Calculated properties

Within DFT-r2SCAN, RuRhZnSi (space group F$\bar{4}$3m) is found to have a Ru 4d partial density of states at the Fermi level per eV per Ru atom of 0.46, a Rh 4d partial density of states at the Fermi level per eV per Rh atom of 0.24, a Zn 3d partial density of states at the Fermi level per eV per Zn atom of 0.018 and a Si 3p partial density of states at the Fermi level per eV per Si atom of 0.11. C$_9$H$_{12}$O$_3$ (space group P$\bar{1}$) was studied in r2SCAN+rVV10, where its effective mass of holes in a direction inclined at 3° to [1$\bar{1}$0] equals 2.6 mₑ and its hole mass 10° off the c-axis equals 7.8 mₑ. Within r2SCAN+rVV10, Lu2MgSe4 (space group Fd-3m) is found to have an effective mass of electrons of 0.40 mₑ. BaB$_2$H$_6$ (space group R3m) was studied in r2SCAN+rVV10, where its mean Bader charge on barium atoms equals 1.58 e, its mean Bader charge on boron atoms equals 1.16 e and its mean Bader charge on hydrogen atoms equals -0.65 e.